DFT results

Within r2SCAN+SOC, H2 Na2 O7 P2 in #70 is found to have a r²SCAN energy gap with spin-orbit interaction of 6.03 eV.
Within DFT (r2SCAN), In5 Ir1 Th1 in #123 is found to have a worst-axis ρ0λ of 23.3 ×10⁻¹⁶ Ω m².
Ir3B2 in Fdd2 was studied in DFT (r2SCAN), where its average partial charge on iridium by Bader partitioning equals -0.20 e and its average partial charge on boron by Bader partitioning equals 0.30 e.
Within DFT (r2SCAN), K1 Li2 O7 Pu2 in #12 is found to have a net magnetic moment μ of 0.00 μB/atom.
Within DFT (r2SCAN), Ag1 Ge1 O6 Te1 in #15 is found to have a Vzz(Te) of -9.20 ×10²¹ V/m² and an asymmetry parameter of the electric field gradient at Te of 0.63.
Ir1 Ti2 Zn2 in #65 was studied in DFT (r2SCAN), where its paramagnetic Curie temperature θp equals 352 K.
Within DFT (r2SCAN), Mg1 Se6 Y5 in #12 is found to have an intraband plasma frequency of 3.30 eV, a root-mean-square Fermi velocity of 4.91 ×10⁵ m/s, a ρλ of 24.5 ×10⁻¹⁶ Ω m², a plasma frequency along the direction where it is lowest of 2.78 eV, a largest principal plasma frequency of 3.86 eV and a best-axis ρλ of 19.2 ×10⁻¹⁶ Ω m².
Within DFT (r2SCAN), La3MgIn12 in P4/mmm is found to have a dNN(In–In) of 3.18 angstrom, a shortest Mg–In bond length of 3.18 angstrom and a shortest La–In bond length of 3.35 angstrom.